Calculated properties

amorphous oxide with a metal composition of In:Ga:Zn = 2:1:1, O atom (bonded to 4 In; 2.51 Å from the defect) at interstitial H (charge +1; as a hydroxyl; nearest metals Zn at 2.3 Å, In at 2.6 Å, In at 2.7 Å, In at 2.9 Å and In at 2.9 Å)
functional: HSE06 on r2SCAN geometries
remark: such values missed their lab check; a learned potential made the glass
¹⁷O quadrupolar coupling constant C_Q: -4.06 MHz